Neutral germanium on the silicon site (Ge(Si)) (site 1 of 3) in GeSi5 [P2/c] (Ge-rich case, periodic cell with 48 atoms) was studied in GGA-PBEsol, where its energy of formation equals 0.03 eV.

A neutral silver vacancy (V(Ag)) in intermetallic Ta2AgAl3 [P6_3/mmc] (vs. pure elements, 36 atoms/cell) was studied in HSE (remark: doubtful: it includes the strain energy of another functional's geometry), where its energy of formation equals 0.63 eV.

Within r2SCAN+D3(BJ)-ATM, a neutral aluminum vacancy (V(Al)) (site 1 of 3) in Sc4Al3N7 (scandium aluminum nitride) [Cm] (vs. pure elements, 42 atoms/cell) is found to have an energy of formation of 8.35 eV.

Within GGA-PBEsol, a neutral gallium vacancy (V(Ga)) (site 3 of 3) in intermetallic Y2PtGa8 [P4/mmm] (vs. pure elements, 33 atoms/cell) (remark: doubtful) is found to have an energy of formation of 0.84 eV.

Within HSE, a neutral niobium vacancy (V(Nb)) (site 3 of 4) in ZrTaNb4N6 (zirconium tantalum niobium nitride) [P3m1] (vs. pure elements, 48 atoms/cell) (remark: doubtful: it includes the strain energy of another functional's geometry) is found to have an energy of formation of 3.07 eV.

Neutral silicon on the germanium site (Si(Ge)) (site 6 of 7) in ordered Sn0.5Ge0.4375Si0.0625 [P3m1] (vs. pure elements, 48 atoms/cell) was studied in HSE (remark: doubtful: it includes the strain energy of another functional's geometry), where its energy of formation equals 0.25 eV.

Within r2SCAN+rVV10, a neutral oxygen vacancy (V(O)) (site 3 of 3) in FeTeO3F [P2_1/c] (vs. pure elements, 48 atoms/cell) (remark: not the ground state; doubtful: it includes the strain energy of another functional's geometry) is found to have an energy of formation of 3.65 eV.

Within BEEF-vdW, a neutral Zn-on-Ga antisite in YZnGa2 [P4/mmm] (32-atom cell, from the pure elements) (remark: doubtful: it includes the strain energy of another functional's geometry) is found to have an energy of formation of 0.33 eV.

Within r2SCAN+SOC, a neutral native zinc interstitial (Zn(i)) in ordered Cd0.625Zn0.375Se [Cm] (vs. pure elements, 32 atoms/cell) (remark: doubtful: it includes the strain energy of another functional's geometry) is found to have an energy of formation of 1.96 eV.

Neutral selenium on the mercury site (Se(Hg)) (site 3 of 3) in ordered Cd0.125Hg0.75Zn0.125Se [P-42m] (vs. pure elements, 32 atoms/cell) was studied in r²SCAN, where its energy of formation equals 1.85 eV.

Within PET-OMat-S (machine-learned potential), neutral hydrogen at an interstitial site (H(i)) in Ru3Sc3Ge2Si [P-62m] (vs. pure elements, 27 atoms/cell) is found to have an energy of formation of 0.11 eV.

A neutral native oxygen interstitial (O(i)) in NbCaSi2O7 [C2] (vs. pure elements, 33 atoms/cell) was studied in r²SCAN, where its energy of formation equals -3.38 eV.

Within HSE, neutral phosphorus on the cadmium site (P(Cd)) in CdBaP2O7 [P-1] (vs. pure elements, 44 atoms/cell) is found to have an energy of formation of 3.16 eV.

Neutral lanthanum on the platinum site (La(Pt)) (site 1 of 3) in ordered LaPt2Sn0.5Si1.5 [P-4m2] (vs. pure elements, 30 atoms/cell) was studied in HSE (remark: doubtful: it includes the strain energy of another functional's geometry), where its energy of formation equals 2.89 eV.

Within GGA-PBEsol, a neutral Ni-on-Ga antisite in LaNi3GaB [P-31m] (36-atom cell, from the pure elements) (remark: doubtful) is found to have an energy of formation of 0.21 eV.

Within r²SCAN, neutral copper on the zirconium site (Cu(Zr)) in ZrCuGaGe (zirconium copper gallium germanide) [P4/nmm] (vs. pure elements, 32 atoms/cell) is found to have an energy of formation of 3.04 eV.

Within HSE, a neutral magnesium vacancy (V(Mg)) in Mg2GeO4 [Fddd] (vs. pure elements, 28 atoms/cell) (remark: doubtful: it includes the strain energy of another functional's geometry) is found to have an energy of formation of 9.85 eV.

Within GGA-PBEsol, a neutral molybdenum vacancy (V(Mo)) in intermetallic Mo6IrCu [Pm-3] (vs. pure elements, 32 atoms/cell) is found to have an energy of formation of 2.59 eV.

Neutral iridium on the scandium site (Ir(Sc)) (next to 1 Cu, 4 Ir, 3 Mg and 6 Sc) in intermetallic MgSc4Ir2Cu [R-3m] (vs. pure elements, 32 atoms/cell) was studied in GGA-PBEsol, where its energy of formation equals 0.54 eV.

A neutral oxygen vacancy (V(O)) (next to 4 Sc) in Sc2Ir2O7 (scandium iridium oxide) [Fd-3m] (vs. pure elements, 44 atoms/cell) was studied in GGA-PBEsol, where its energy of formation equals 4.59 eV.

A neutral native iodine interstitial (I(i)) in Cu2CsCl2I [P2_1/m] (vs. pure elements, 24 atoms/cell) was studied in GGA-PBEsol, where its energy of formation equals 1.18 eV.

A neutral Al-on-La antisite in La2Cu4AlSn3 [P-4m2] (30-atom cell, from the pure elements) was studied in HSE (remark: doubtful: it includes the strain energy of another functional's geometry), where its energy of formation equals 4.15 eV.

Within rVV10, a neutral S-on-Se antisite (site 2 of 9) in Ta4MoSSe9 [R3m] (45-atom cell, from the pure elements) is found to have an energy of formation of -0.65 eV.

Within HSE, a neutral P vacancy (site 3 of 3) in In6P3As2Sb [Pm] (24-atom cell, from the pure elements) (remark: doubtful: it includes the strain energy of another functional's geometry) is found to have an energy of formation of 2.93 eV.

Neutral lithium at an interstitial site (Li(i)) in IrInO4 (iridium indium oxide) [P2_1/c] (vs. pure elements, 24 atoms/cell) was studied in HSE (remark: doubtful: it includes the strain energy of another functional's geometry), where its energy of formation equals -2.53 eV.

A neutral gold vacancy (V(Au)) (site 1 of 2) in intermetallic MgAu6In [P-6m2] (vs. pure elements, 24 atoms/cell) was studied in PET-MAD-S 1.6 (machine-learned potential), where its energy of formation equals 0.41 eV.

A neutral Sc-on-In antisite in ScZr9In2 [P4/mmm] (24-atom cell, from the pure elements) was studied in LDA (remark: doubtful: it includes the strain energy of another functional's geometry), where its energy of formation equals 1.33 eV.

Within r²SCAN, a neutral Si vacancy in ThCr2Si2-type LaCo2Si2 [I4/mmm] (25-atom cell, from the pure elements) is found to have an energy of formation of 3.40 eV.

A neutral iridium vacancy (V(Ir)) (next to 2 Co, 8 Ir and 2 Ni) in intermetallic Ir6CoNi [C2/m] (vs. pure elements, 32 atoms/cell) was studied in r²SCAN (remark: doubtful: it includes the strain energy of another functional's geometry), where its energy of formation equals 2.20 eV.

A neutral vanadium vacancy (Vac(V)) in VSnS4 (vanadium tin sulfide) [P2_1/c] (vs. pure elements, 24 atoms/cell) was studied in r²SCAN (remark: doubtful), where its energy of formation equals 3.71 eV.

Within r2SCAN+rVV10, a neutral Re-on-Se antisite (next to 3 Mo) in Mo3ReS4Se4 [Imm2] (24-atom cell, from the pure elements) is found to have an energy of formation of 6.32 eV.

Within HSE, neutral ruthenium on the lutetium site (Ru(Lu)) in Lu4Ru7Ge6 (lutetium ruthenium germanide) [Im-3m] (vs. pure elements, 34 atoms/cell) (remark: doubtful: it includes the strain energy of another functional's geometry) is found to have an energy of formation of 3.29 eV.